Benchmark for Sm2CoGa8 (P4/mmm)

### Lattice constant c
| source | value | notes |
|---|---|---|
| lab | 11.14 Å | Ho2CoGa8 type |
| DFT (PBE) | 11.28 Å | calculated |

### Lattice constant a
| source | value | notes |
|---|---|---|
| lab | 4.264 Å | Ho2CoGa8 type |
| DFT (PBE) | 4.287 Å | calculated |